We ran HSE06 on r2SCAN geometries on a Ga atom (bonded to 4 O; 3.16 Å from the defect) (the higher in coupling of 2 such) at an O vacancy with two H 4.2 and 7.2 Å away (charge +2; as one H on metal and a hydroxyl; the missing O was bonded to 3 Ga; the metals nearest to the vacant site are Ga at 1.9 Å, Ga at 2.2 Å, Ga at 2.3 Å, Ga at 3.0 Å and Ga at 3.0 Å) in amorphous indium-gallium oxide (1:5 In:Ga) (remark: such values missed their lab check; a learned potential made the glass) and found that its ⁷¹Ga quadrupolar coupling constant C_Q is 18.3 MHz.
We ran r2SCAN with semicore states on a Ga atom (bonded to 4 O at 1.82 to 1.88 Å) (the 2nd highest in coupling of 4 such) in amorphous gallium-zinc oxide (2:1 Ga:Zn) (defect-free, quenched sample 3) (remark: such values missed their lab check; a learned potential made the glass; the sign means little, as η is near 1) and found that its ⁷¹Ga quadrupolar coupling constant C_Q is -14.6 MHz.
We ran HSE06 on r2SCAN geometries on a Ga atom (bonded to 4 O; 3.56 Å from the defect) at an O vacancy with one H 2.2 Å away (charge -1; as H on metal; the missing O was bonded to 2 Ga and 1 Zn; the metals nearest to the vacant site are Ga at 1.6 Å, Ga at 1.7 Å, Zn at 2.4 Å, Ga at 3.0 Å and Ga at 3.1 Å) in amorphous Ga-Zn oxide (Ga:Zn = 5:1) (remark: such values missed their lab check; a learned potential made the glass; metals trap two of the electrons) and found that its ⁷¹Ga quadrupolar coupling constant C_Q is -12.7 MHz.
We ran r2SCAN with semicore states on a Ga atom (bonded to 4 O at 1.82 to 1.89 Å) (the 4th highest in coupling of 4 such) in amorphous Ga2O3 (defect-free, quenched sample 8) (remark: such values missed their lab check; a learned potential made the glass) and found that its ⁷¹Ga quadrupolar coupling constant C_Q is -24.3 MHz.
When a Ga atom (bonded to 4 O at 1.80 to 1.85 Å) in amorphous indium gallium zinc oxide with an atomic ratio of In:Ga:Zn = 2:3:1 (defect-free, quenched sample 4) is calculated with r2SCAN with semicore states (remark: such values missed their lab check; a learned potential made the glass), the ⁷¹Ga quadrupolar coupling constant C_Q is -10.9 MHz.
When a Ga atom (neighbours O at 1.84, 1.87 and 1.88 Å; H at 1.55 Å; nearest metal Zn at 3.04 Å; 1.55 Å from the defect) at interstitial H (charge -1; as H on metal; nearest metals Ga at 1.6 Å, Zn at 1.9 Å, Zn at 3.1 Å, In at 3.2 Å and In at 3.3 Å) in amorphous indium gallium zinc oxide with an atomic ratio of In:Ga:Zn = 2:1:3 is calculated with LAK on r2SCAN geometries (remark: such values missed their lab check; a learned potential made the glass; usually not the lowest form at this charge; includes a lasting rearrangement of the glass), the ⁷¹Ga quadrupolar coupling constant C_Q is -16.7 MHz and the EFG asymmetry parameter η is 0.14.
We ran HSE06 on r2SCAN geometries on a Ga atom (neighbours O at 1.81, 1.81 and 1.84 Å; H at 1.57 Å; nearest metal Ga at 3.01 Å; 1.57 Å from the defect) at interstitial H (charge -1; as H on metal; nearest metals Ga at 1.6 Å, Ga at 1.8 Å, Zn at 2.8 Å, Ga at 3.1 Å and In at 3.2 Å) in amorphous indium gallium zinc oxide with an atomic ratio of In:Ga:Zn = 1:4:1 (remark: such values missed their lab check; a learned potential made the glass; usually not the lowest form at this charge; the sign means little, as η is near 1) and found that its ⁷¹Ga quadrupolar coupling constant C_Q is -5.8 MHz and its EFG asymmetry parameter η is 0.96.
When a Ga atom (bonded to 5 O at 1.87 to 1.98 Å) (the lower in coupling of 2 such) in amorphous In-Ga oxide (In:Ga = 1:2) (defect-free, quenched sample 7) is calculated with r2SCAN with semicore states (remark: such values missed their lab check; a learned potential made the glass), the ⁷¹Ga quadrupolar coupling constant C_Q is 11.0 MHz.